DFT results

Formula	Space group	Functional	Result
Cu2EuCaSb2	P-3m1	DFT (r2SCAN)	maximum ρλ over the transport axes 393 ×10⁻¹⁶ Ω m²; current spin polarisation P 74 %
Rb2Pu2ZrTe6	C2/m	r2SCAN+rVV10	4p orbital population per Rb atom (occupied states) 6.0; mean energy of the filled rubidium 4p states measured from the valence band edge -11.63 eV; 6d orbital population per Pu atom (occupied states) 2.1; 5f orbital population per Pu atom (occupied states) 5.3; mean energy of the filled plutonium 5f states measured from the valence band edge -0.83 eV; 4d orbital population per Zr atom (occupied states) 2.7
TaMnO5	Pnma	r2SCAN+U	Mn–O nearest-neighbor distance 1.66 Å; Ta–O nearest-neighbor distance 1.90 Å
Ni2TiZr	R-3m	DFT (r2SCAN)	EFG V_zz (Zr) -9.51 ×10²¹ V/m²; EFG asymmetry (Zr) 0.00; absolute value of the nuclear quadrupole coupling constant of zirconium 40.5 MHz; max. NQR freq. (Zr) 12.1 MHz; EFG V_zz (Ti) 7.85 ×10²¹ V/m²; EFG asymmetry (Ti) 0.00
Li2CsSbI6	R-3	r2SCAN shifted to the HSE06 gap+SOC	static refractive index n(0) 2.13; optical dielectric constant 4.55; n at 589 nm 2.34; Δn (long-wavelength limit) 0.068; birefringence (λ = 589 nm) 0.111; Abbe number V_d 5.8
IrTa6Sb	Pm-3	DFT (r2SCAN)	Im ε_inter at ħω = 3 eV 21; Im ε_inter at ħω = 5 eV 12
Ru4V3Ge	R-3m	DFT (r2SCAN)	Drude plasma frequency 3.06 eV; rms Fermi velocity ⟨v_F²⟩^(1/2) 2.54 ×10⁵ m/s; ρλ 14.4 ×10⁻¹⁶ Ω m²; lowest plasma frequency ω_p 2.15 eV; ħω_p (max) 3.42 eV; figure of merit ρλ along the optimal transport axis 12.0 ×10⁻¹⁶ Ω m²
ludwigite-type Ni2AlO5B	-	r2SCAN+U	formation energy -2.27 eV per atom
C19H17NS2	P-1	r2SCAN+rVV10 shifted to the HSE06 gap	refractive index at 589 nm for light polarized at 30° to a 1.86; n (λ = 589 nm, E at 31° to c) 1.90; index of refraction at 56° to the b-axis for a wavelength of 589 nm 1.92
Rh5Ni4	I4/mmm	DFT (r2SCAN)	total magnetic moment per atom 0.85 μB per atom
CuErGe	P63mc	DFT (r2SCAN)	Cu–Ge nearest-neighbor distance 2.47 Å; Er–Cu nearest-neighbor distance 2.86 Å
Cu3Fe4CmO12	Im-3	r2SCAN+U	average atomic basin volume of copper from Bader analysis 9.1 Å³; average atomic basin volume of iron from Bader analysis 7.3 Å³; ⟨V_Bader⟩(Cm) 15.1 Å³; average atomic basin volume of oxygen from Bader analysis 10.9 Å³
MnLiP2S6	C2/c	r2SCAN+rVV10	average on-site plus induced spin moment μ_s per Mn 4 μ_B
Fe2As3	R-3c	DFT (r2SCAN)	3d orbital population per Fe atom (occupied states) 6.9; barycentre of the filled part of the Fe 3d band referenced to the Fermi energy -2.63 eV; 4s orbital population per As atom (occupied states) 1.7; barycentre of the filled part of the As 4s band referenced to the Fermi energy -11.43 eV; 4p orbital population per As atom (occupied states) 3.5; barycentre of the filled part of the As 4p band referenced to the Fermi energy -3.78 eV
Cd2MgSe2S	Cmc21	hybrid DFT (HSE06)	calculated minimum direct band gap 2.46 eV; calculated fundamental gap including spin–orbit effects 2.38 eV
MnV3Sb2P6O24	P1	r2SCAN+U	average QTAIM charge of Mn 1.61 e; average QTAIM charge of V 2.17 e; average QTAIM charge of Sb 2.10 e; average QTAIM charge of P 3.89 e; average QTAIM charge of O -1.48 e
C28H22N2Nd2O18	P-1	r2SCAN+rVV10	C11 54.1 GPa; C12 25.9 GPa; C13 22.9 GPa; C22 41.7 GPa; C23 21.2 GPa; C33 70.6 GPa
Bi4In2LaBa2	C2/m	r2SCAN+rVV10	maximum ρλ over the transport axes 102 ×10⁻¹⁶ Ω m²
ScCuAl	Imma	DFT (r2SCAN)	compression modulus 106 GPa
Ba3InSe4Br	I4/mcm	r2SCAN+rVV10	energy above the convex hull 0.0 meV atom⁻¹; cohesion energy 4.39 eV per atom; density 5.45 g cm⁻³
OsClF3	P-1	r2SCAN+rVV10	Os–F nearest-neighbor distance 1.86 Å; Os–Cl nearest-neighbor distance 2.19 Å
PdIrSr2N	P4/mmm	DFT (r2SCAN)	5d orbital population per Ir atom (occupied states) 7.7; barycentre of the filled part of the Ir 5d band referenced to the Fermi energy -2.77 eV; 4d orbital population per Pd atom (occupied states) 9.7; barycentre of the filled part of the Pd 4d band referenced to the Fermi energy -1.88 eV; 2p orbital population per N atom (occupied states) 4.3; barycentre of the filled part of the N 2p band referenced to the Fermi energy -5.02 eV
LaPdP	I41md	DFT (r2SCAN)	electronic density of states at the Fermi level N(E_F) 0.35 per eV per atom
WVP4	Cm	DFT (r2SCAN)	G 126 GPa; Young's modulus E 304 GPa; Poisson ratio 0.20; density 6.97 g cm⁻³; modulus of hydrostatic compression 169 GPa; elastic anisotropy index Aᵁ 0.21